First-principles data

Within LDA, perovskite KNbO3 ((111) film at +2% biaxial strain, space group Cm, pseudocubic axes a ≤ b ≤ c) (remark: not checked against measurements) is found to have a mean Nb polar displacement ⟨u_a⟩ of 0.107 angstrom, an avg. Nb polar shift ∥ b of 0.097 angstrom and a site-averaged Nb polar displacement δ_c of 0.098 angstrom.